Task: estimate the r2SCAN meta-GGA result for PtSi2 (space group Pnnm).
Answer: minimum anti-site pair energy 2.17 eV

Q: What does r2SCAN meta-GGA give for A15 Cr3Si?
A: The minimum anti-site pair energy is 2.66 eV.

Q: What does r2SCAN meta-GGA give for SrGa2Sb2 (space group No. 166)?
A: The minimum anti-site pair energy is 1.59 eV.

Task: estimate the r2SCAN meta-GGA result for Co17Ni12 (space group No. 217).
Answer: minimum anti-site pair energy -0.20 eV